amorphous oxide with a metal composition of In:Ga:Zn = 1:2:1, Ga atom (bonded to 5 O; 2.97 Å from the defect) at interstitial H (charge +1; as a hydroxyl; nearest metals Ga at 2.5 Å, In at 2.7 Å, Zn at 2.7 Å, In at 2.9 Å and Ga at 2.9 Å) by LAK on r²SCAN geometries (remark: such values missed their lab check; a learned potential made the glass) -> ⁷¹Ga C_Q -30.1 MHz
amorphous-phase InGaZnO4, Ga atom (bonded to 5 O at 1.85 to 2.07 Å), melt-quench model no. 2, without defects by r²SCAN (remark: such values missed their lab check; a learned potential made the glass; the sign means little, as η is near 1) -> ⁷¹Ga C_Q -21.8 MHz, asymmetry η_Q of the quadrupole coupling tensor 0.92
amorphous In-Ga-Zn oxide (In:Ga:Zn = 1:3:2), Ga atom (bonded to 4 O; 3.83 Å from the defect) at interstitial H (charge -1; as H on metal; nearest metals Ga at 1.6 Å, Ga at 2.5 Å, Zn at 2.8 Å, Zn at 2.9 Å and Zn at 3.4 Å) by HSE06 on r²SCAN geometries (remark: such values missed their lab check; a learned potential made the glass; usually not the lowest form at this charge; includes a lasting rearrangement of the glass) -> ⁷¹Ga C_Q -12.6 MHz
amorphous oxide with a metal composition of In:Ga:Zn = 2:2:1, Ga atom (bonded to 4 O at 1.80 to 1.89 Å), melt-quench model no. 3, without defects by HSE06 on r²SCAN geometries (remark: such values missed their lab check; a learned potential made the glass) -> ⁷¹Ga C_Q 20.8 MHz
amorphous gallium zinc oxide with an atomic Ga:Zn ratio of 1:1, Ga atom (bonded to 5 O; 3.48 Å from the defect) at an O vacancy holding one H (charge +1; as H on metal; the missing O was bonded to 3 Ga; nearest metals Ga at 1.7 Å, Ga at 2.0 Å, Ga at 2.7 Å, Zn at 3.2 Å and Zn at 3.2 Å) by r²SCAN (remark: such values missed their lab check; a learned potential made the glass) -> ⁷¹Ga C_Q 22.3 MHz, asymmetry η_Q of the quadrupole coupling tensor 0.25
amorphous-phase Ga2O3, Ga atom (with a share of the trapped electrons; neighbours O at 1.99, 2.02, 2.13 and 2.26 Å; nearest metal Ga at 2.45 Å; 1.45 Å from the defect) at an O vacancy (charge 0; the missing O was bonded to 3 Ga; nearest metals Ga at 1.4 Å, Ga at 1.5 Å, Ga at 2.3 Å, Ga at 3.2 Å and Ga at 3.6 Å) by HSE06 on r²SCAN geometries (remark: such values missed their lab check; a learned potential made the glass) -> ⁷¹Ga C_Q -26.8 MHz, asymmetry η_Q of the quadrupole coupling tensor 0.33
amorphous oxide with a metal composition of In:Ga:Zn = 1:1:2, Ga atom (bonded to 5 O; 3.82 Å from the defect) at interstitial H (charge -1; as H on metal; nearest metals Zn at 1.7 Å, Zn at 1.7 Å, Zn at 2.7 Å, In at 2.9 Å and Zn at 3.0 Å) by r²SCAN (remark: such values missed their lab check; a learned potential made the glass; usually not the lowest form at this charge) -> ⁷¹Ga C_Q 8.9 MHz, asymmetry η_Q of the quadrupole coupling tensor 0.58
amorphous gallium zinc oxide with an atomic Ga:Zn ratio of 2:1, Ga atom (bonded to 4 O; 2.69 Å from the defect) at an O vacancy holding two H (charge +2; as one H on metal and a hydroxyl; the missing O was bonded to 3 Ga; nearest metals Ga at 1.6 Å, Ga at 2.0 Å, Ga at 2.7 Å, Ga at 3.4 Å and Ga at 3.4 Å) by HSE06 on r²SCAN geometries (remark: such values missed their lab check; a learned potential made the glass; includes a lasting rearrangement of the glass) -> ⁷¹Ga C_Q -9.6 MHz
amorphous gallium zinc oxide with an atomic Ga:Zn ratio of 5:1, Ga atom (neighbours O at 1.83, 1.86 and 1.88 Å; H at 1.57 Å; nearest metal Zn at 2.96 Å; 1.57 Å from the defect) at an O vacancy holding two H (charge +2; as one H on metal and a hydroxyl; the missing O was bonded to 2 Ga and 2 Zn; nearest metals Ga at 1.8 Å, Zn at 2.2 Å, Ga at 2.3 Å, Zn at 2.5 Å and Ga at 3.2 Å) by LAK on r²SCAN geometries (remark: such values missed their lab check; a learned potential made the glass) -> ⁷¹Ga C_Q 21.2 MHz, asymmetry η_Q of the quadrupole coupling tensor 0.81
amorphous oxide with a metal composition of In:Ga:Zn = 1:3:6, Ga atom (bonded to 4 O and 1 H; to 4 O without the defect; 1.90 Å from the defect) at an O vacancy holding one H (charge -1; as H on metal; the missing O was bonded to 2 Ga and 2 Zn; nearest metals Ga at 1.3 Å, Zn at 1.8 Å, Zn at 2.0 Å, Zn at 3.1 Å and Ga at 3.6 Å) by HSE06 on r²SCAN geometries (remark: such values missed their lab check; a learned potential made the glass; metals trap two of the electrons, and in HSE06 such forms are almost never as stable as charge +1; includes a lasting rearrangement of the glass) -> ⁷¹Ga C_Q 14.4 MHz
amorphous oxide with a metal composition of In:Ga:Zn = 2:3:1, Ga atom (bonded to 4 O; 3.76 Å from the defect) at interstitial H (charge -1; as a hydroxyl; nearest metals Ga at 2.5 Å, In at 2.5 Å, Ga at 2.6 Å, Ga at 3.0 Å and Ga at 3.0 Å) by LAK on r²SCAN geometries (remark: such values missed their lab check; a learned potential made the glass; it may ionize in a larger cell; metals trap two of the electrons, and in HSE06 such forms are almost never as stable as charge +1) -> ⁷¹Ga C_Q 11.2 MHz
amorphous oxide with a metal composition of In:Ga:Zn = 1:4:1, Ga atom (bonded to 4 O; 3.19 Å from the defect) at interstitial H (charge -1; as a hydroxyl; nearest metals Ga at 2.4 Å, Ga at 2.5 Å, In at 2.6 Å, Ga at 2.7 Å and In at 2.9 Å) by HSE06 on r²SCAN geometries (remark: such values missed their lab check; a learned potential made the glass; metals trap two of the electrons, and in HSE06 such forms are almost never as stable as charge +1; includes a lasting rearrangement of the glass) -> ⁷¹Ga C_Q 10.4 MHz
amorphous oxide with a metal composition of In:Ga:Zn = 4:1:1, Ga atom (bonded to 4 O; to 5 O without the defect; 2.00 Å from the defect) at an O vacancy (charge 0; the missing O was bonded to 1 In and 2 Ga; nearest metals Ga at 1.4 Å, In at 1.9 Å, Ga at 2.0 Å, In at 3.5 Å and In at 3.6 Å) by HSE06 on r²SCAN geometries (remark: such values missed their lab check; a learned potential made the glass; the sign means little, as η is near 1) -> ⁷¹Ga C_Q -21.8 MHz